[r2SCAN] orthorhombic Ba3 Ir1 O5 (No. 71): magnetization M = 0.00 μ_B/atom
[r2SCAN] trigonal C2 Cr3 Mo1 (No. 164): magnetization M = 0.00 μ_B/atom